Computed values

[PBE0-D3(BJ)] the gas-phase reaction InH → In + H: reactant In-H distance to the leaving group = 1.851 Å, Σ(Wiberg-Mayer bond orders) to the leaving ligand = 0.94, k_rel (relaxed force constant) of the bond undergoing dissociation = 124 N/m, q_Bader(LG), reactant (LG = leaving group) = -0.50 e, vertical electronic dissociation energy (unrelaxed fragments) = 255 kJ/mol
[PBE0-D3(BJ)] gas-phase reaction InH2(CF3) → InH(CF3) + H: reactant In-H distance to the leaving group = 1.714 Å, Σ(Wiberg-Mayer bond orders) to the leaving ligand = 0.93, k_rel (relaxed force constant) of the bond undergoing dissociation = 197 N/m, q_Bader(LG), reactant (LG = leaving group) = -0.33 e, vertical electronic dissociation energy (unrelaxed fragments) = 299 kJ/mol